First-principles data

Formula	Case	Theory	Remark	Result
adsorbed Nb2 cluster on an α-cristobalite SiO2(101) slab with areal densities of 2.4 nm⁻² for OSi(CH3)3 and 2.4 nm⁻² for OH	most stable configuration found, no reaction with the surface	rev-vdW-DF2	the same calculation in r2SCAN+rVV10 missed its lab check; may include a change of the surface itself; an atom lies within the surface; rests on an intact structure that is metastable against reacting with the surface; the program warned about an electronic state; the flat form isn't level	binding energy per atom relative to free atoms (positive = bound) 3.17 eV
amorphous In-Zn oxide (In:Zn = 2:1)	O atom (bonded to 2 In and 2 Zn; 2.70 Å from the defect) at an O vacancy holding two H (charge +2; as one H on metal and a hydroxyl; the missing O was bonded to 4 In; nearest metals In at 1.9 Å, In at 2.0 Å, In at 2.4 Å, In at 2.6 Å and In at 3.3 Å)	r2SCAN	such values missed their lab check; a learned potential made the glass; includes a lasting rearrangement of the glass	NQCC C_Q for ¹⁷O 4.06 MHz; electric field gradient asymmetry parameter 0.41
amorphous Ga-Zn oxide (Ga:Zn = 1:2)	Zn atom (bonded to 3 O; to 4 O without the defect; 2.44 Å from the defect) at an O vacancy holding one H (charge +1; as H on metal; the missing O was bonded to 1 Ga and 2 Zn; nearest metals Ga at 1.8 Å, Zn at 1.9 Å, Zn at 2.4 Å, Zn at 3.3 Å and Zn at 3.4 Å)	HSE06 on r2SCAN geometries	such values missed their lab check; a learned potential made the glass	⁶⁷Zn quadrupolar coupling constant C_Q 57.9 MHz
a free-standing (111) film of 6 cation layers cut from polar orthorhombic (Pca21) ZrO2	polar axis c, with 1 × (OH⁻ added on the positive face and H⁺ added on the negative face), doped with 2 La for Zr and 1 O vacancy per 46 Å² cell, dopants in the middle layers	LDA on r2SCAN+rVV10 geometries	not checked against measurements; the doped film is only metastable; sensitive to the arrangement of H; its sign can depend on which middle layer the dopants took	Δ[E_vac(+P face) − E_vac(−P face)] on doping 0.29 eV